DFT results

At the r²SCAN+rVV10 level, monoclinic SnLaTe3 (space group #12) shows a field gradient Vzz (La) of -3.68 ×10²¹ V/m², a field gradient's asymmetry (La) of 0.90, a quadrupole coupling size (La) of 18.3 MHz, a highest NQR line (La) of 3.59 MHz, a field gradient Vzz (Sn) of -14.2 ×10²¹ V/m² and a field gradient's asymmetry (Sn) of 0.07.

At the r²SCAN level, orthorhombic Zr6Hf3O (space group #36) shows a field gradient Vzz (O) of -0.24 ×10²¹ V/m², a field gradient's asymmetry (O) of 0.17, a quadrupole coupling size (O) of 0.148 MHz and a highest NQR line (O) of 0.044 MHz.

According to r²SCAN, trigonal Fe8W3Hf (space group #156) has a field gradient Vzz (Hf) of 0.59 ×10²¹ V/m², a field gradient's asymmetry (Hf) of 0.00, a quadrupole coupling size (Hf) of 48.4 MHz and a highest NQR line (Hf) of 10.4 MHz.

According to r²SCAN, monoclinic CdCa9O10 (space group #12) has a field gradient Vzz (Cd) of 0.38 ×10²¹ V/m² and a field gradient's asymmetry (Cd) of 0.30.

At the r²SCAN+rVV10 level, monoclinic BiLa4PTe2 (space group #10) shows a field gradient Vzz (Bi) of 3.59 ×10²¹ V/m², a field gradient's asymmetry (Bi) of 0.21, a quadrupole coupling size (Bi) of 36.6 MHz, a highest NQR line (Bi) of 6.08 MHz, a field gradient Vzz (P) of 0.36 ×10²¹ V/m² and a field gradient's asymmetry (P) of 0.82.

At the r²SCAN level, tetragonal SnCrRh2 (space group #139) shows a field gradient Vzz (Rh) of 1.96 ×10²¹ V/m², a field gradient's asymmetry (Rh) of 0.00, a field gradient Vzz (Cr) of 0.52 ×10²¹ V/m², a field gradient's asymmetry (Cr) of 0.00, a quadrupole coupling size (Cr) of 1.88 MHz and a highest NQR line (Cr) of 0.941 MHz.

At the r²SCAN level, YCoIrGe2 (space group I-4m2) shows a field gradient Vzz (Y) of -3.41 ×10²¹ V/m², a field gradient's asymmetry (Y) of 0.01, a field gradient Vzz (Co) of -3.12 ×10²¹ V/m², a field gradient's asymmetry (Co) of 0.05, a quadrupole coupling size (Co) of 31.6 MHz and a highest NQR line (Co) of 6.78 MHz.

At the r²SCAN level, Ba3CaPb2O6 (space group P-3m1) shows a field gradient Vzz (Ca) of -1.07 ×10²¹ V/m², a field gradient's asymmetry (Ca) of 0.00, a quadrupole coupling size (Ca) of 1.05 MHz, a highest NQR line (Ca) of 0.225 MHz, a field gradient Vzz (Pb) of -46.5 ×10²¹ V/m² and a field gradient's asymmetry (Pb) of 0.00.

According to r²SCAN, orthorhombic In4Rh2La (space group #62) has a field gradient Vzz (La) of 8.22 ×10²¹ V/m², a field gradient's asymmetry (La) of 0.92, a quadrupole coupling size (La) of 40.9 MHz and a highest NQR line (La) of 7.97 MHz.

At the r²SCAN level, orthorhombic InBa2Si (space group #38) shows a field gradient Vzz (In) of -5.51 ×10²¹ V/m², a field gradient's asymmetry (In) of 0.82, a quadrupole coupling size (In) of 103 MHz, a highest NQR line (In) of 16.2 MHz, a field gradient Vzz (Si) of -1.86 ×10²¹ V/m² and a field gradient's asymmetry (Si) of 0.89.

At the r²SCAN+rVV10 level, trigonal SnCs3Ge2Br9 (space group #164) shows a field gradient Vzz (Sn) of -0.165 ×10²¹ V/m², a field gradient's asymmetry (Sn) of 0.00, a field gradient Vzz (Ge) of -0.038 ×10²¹ V/m², a field gradient's asymmetry (Ge) of 0.00, a quadrupole coupling size (Ge) of 0.180 MHz and a highest NQR line (Ge) of 0.030 MHz.

According to r²SCAN, Pt2AgIn (space group Cmmm) has a field gradient Vzz (Ag) of -3.57 ×10²¹ V/m², a field gradient's asymmetry (Ag) of 0.70, a field gradient Vzz (In) of -6.39 ×10²¹ V/m², a field gradient's asymmetry (In) of 0.41, a quadrupole coupling size (In) of 119 MHz and a highest NQR line (In) of 19.6 MHz.

According to r²SCAN+rVV10, Tl2BaTcI8 (space group P-1) has a field gradient Vzz (Tc) of -6.03 ×10²¹ V/m², a field gradient's asymmetry (Tc) of 0.91, a quadrupole coupling size (Tc) of 18.8 MHz and a highest NQR line (Tc) of 2.91 MHz.

According to r²SCAN, NpOs2 (space group Fd-3m) has a field gradient Vzz (Np) of 0.00 ×10²¹ V/m².

At the r²SCAN level, orthorhombic Ru2Ba3LiO9 (space group #63) shows a field gradient Vzz (Li) of 0.049 ×10²¹ V/m², a field gradient's asymmetry (Li) of 0.85, a quadrupole coupling size (Li) of 0.048 MHz, a highest NQR line (Li) of 0.026 MHz, a field gradient Vzz (Ru) of -6.33 ×10²¹ V/m² and a field gradient's asymmetry (Ru) of 0.33.

At the r²SCAN level, Cs3Pb2PaO6 (space group P-3m1) shows a field gradient Vzz (Pb) of -33.7 ×10²¹ V/m², a field gradient's asymmetry (Pb) of 0.00, a field gradient Vzz (Pa) of 3.64 ×10²¹ V/m², a field gradient's asymmetry (Pa) of 0.00, a field gradient Vzz (O) of 5.70 ×10²¹ V/m² and a field gradient's asymmetry (O) of 0.05.

At the r²SCAN level, KNa(O2)2 (space group P2/c) shows a field gradient Vzz (K) of -1.56 ×10²¹ V/m², a field gradient's asymmetry (K) of 0.01, a quadrupole coupling size (K) of 2.27 MHz, a highest NQR line (K) of 1.14 MHz, a field gradient Vzz (Na) of 0.58 ×10²¹ V/m² and a field gradient's asymmetry (Na) of 0.39.

At the r²SCAN level, rhombohedral Sr6YAlB6O18 (space group #148) shows a field gradient Vzz (Sr) of -6.08 ×10²¹ V/m², a field gradient's asymmetry (Sr) of 0.49, a quadrupole coupling size (Sr) of 44.8 MHz, a highest NQR line (Sr) of 7.32 MHz, a field gradient Vzz (Y) of -3.83 ×10²¹ V/m² and a field gradient's asymmetry (Y) of 0.00.

According to r²SCAN+rVV10, monoclinic CH6N6O (space group #14) has a field gradient Vzz (C) of -1.83 ×10²¹ V/m², a field gradient's asymmetry (C) of 0.68, a field gradient Vzz (O) of 12.8 ×10²¹ V/m², a field gradient's asymmetry (O) of 0.59, a quadrupole coupling size (O) of 7.93 MHz and a highest NQR line (O) of 2.24 MHz.

According to r²SCAN, tetragonal ZnCu3Y2Ge4 (space group #115) has a field gradient Vzz (Y) of 3.91 ×10²¹ V/m², a field gradient's asymmetry (Y) of 0.14, a field gradient Vzz (Zn) of -1.95 ×10²¹ V/m², a field gradient's asymmetry (Zn) of 0.00, a quadrupole coupling size (Zn) of 5.74 MHz and a highest NQR line (Zn) of 1.72 MHz.

At the r²SCAN+rVV10 level, tetragonal Li2KAsSe4 (space group #121) shows a field gradient Vzz (Se) of 51.9 ×10²¹ V/m² and a field gradient's asymmetry (Se) of 0.12.

At the r²SCAN level, tetragonal GaMoTa (space group #107) shows a field gradient Vzz (Ta) of -13.4 ×10²¹ V/m², a field gradient's asymmetry (Ta) of 0.00, a quadrupole coupling size (Ta) of 1025 MHz, a highest NQR line (Ta) of 220 MHz, a field gradient Vzz (Mo) of -9.11 ×10²¹ V/m² and a field gradient's asymmetry (Mo) of 0.00.

At the r²SCAN+rVV10 level, monoclinic SrNaPS4 (space group #11) shows a field gradient Vzz (Na) of 0.50 ×10²¹ V/m², a field gradient's asymmetry (Na) of 0.04, a quadrupole coupling size (Na) of 1.25 MHz, a highest NQR line (Na) of 0.623 MHz, a field gradient Vzz (Sr) of -3.35 ×10²¹ V/m² and a field gradient's asymmetry (Sr) of 0.54.

At the r²SCAN level, cubic Cr2AlS4 (space group #227) shows a field gradient Vzz (Al) of 0.00 ×10²¹ V/m², a field gradient Vzz (Cr) of -0.24 ×10²¹ V/m², a field gradient's asymmetry (Cr) of 0.00, a quadrupole coupling size (Cr) of 0.867 MHz, a highest NQR line (Cr) of 0.434 MHz and a field gradient Vzz (S) of 5.44 ×10²¹ V/m².

At the r²SCAN level, LaMg11Cu (space group C2/m) shows a field gradient Vzz (La) of 3.20 ×10²¹ V/m², a field gradient's asymmetry (La) of 0.05, a quadrupole coupling size (La) of 15.9 MHz, a highest NQR line (La) of 3.41 MHz, a field gradient Vzz (Cu) of -1.43 ×10²¹ V/m² and a field gradient's asymmetry (Cu) of 0.19.

At the r²SCAN+rVV10 level, Au2P2S6 (space group C2/m) shows a field gradient Vzz (P) of 2.72 ×10²¹ V/m² and a field gradient's asymmetry (P) of 0.23.

According to r²SCAN, orthorhombic Co2FeB (space group #62) has a field gradient Vzz (Fe) of 1.57 ×10²¹ V/m², a field gradient's asymmetry (Fe) of 0.52, a field gradient Vzz (Co) of 3.06 ×10²¹ V/m², a field gradient's asymmetry (Co) of 0.56, a quadrupole coupling size (Co) of 31.1 MHz and a highest NQR line (Co) of 6.44 MHz.

At the r²SCAN level, trigonal Mn2OsC6N6 (space group #162) shows a field gradient Vzz (N) of -4.88 ×10²¹ V/m², a field gradient's asymmetry (N) of 0.00, a quadrupole coupling size (N) of 2.41 MHz and a highest NQR line (N) of 1.81 MHz.

According to r²SCAN, La2Ir2Ga3 (space group C2/m) has a field gradient Vzz (La) of -17.9 ×10²¹ V/m², a field gradient's asymmetry (La) of 0.56, a quadrupole coupling size (La) of 89.0 MHz and a highest NQR line (La) of 18.4 MHz.

According to r²SCAN, orthorhombic Zn2AgMgBa (space group #44) has a field gradient Vzz (Ba) of -0.35 ×10²¹ V/m², a field gradient's asymmetry (Ba) of 0.74, a quadrupole coupling size (Ba) of 1.98 MHz, a highest NQR line (Ba) of 1.08 MHz, a field gradient Vzz (Mg) of -0.27 ×10²¹ V/m² and a field gradient's asymmetry (Mg) of 0.88.

According to r²SCAN, orthorhombic W6VNb (space group #65) has a field gradient Vzz (Nb) of -0.57 ×10²¹ V/m², a field gradient's asymmetry (Nb) of 0.19, a quadrupole coupling size (Nb) of 4.41 MHz, a highest NQR line (Nb) of 0.733 MHz, a field gradient Vzz (V) of -1.00 ×10²¹ V/m² and a field gradient's asymmetry (V) of 0.27.

According to r²SCAN, monoclinic RuLi3O4 (space group #13) has a field gradient Vzz (Ru) of 1.35 ×10²¹ V/m², a field gradient's asymmetry (Ru) of 0.45, a quadrupole coupling size (Ru) of 15.0 MHz and a highest NQR line (Ru) of 4.35 MHz.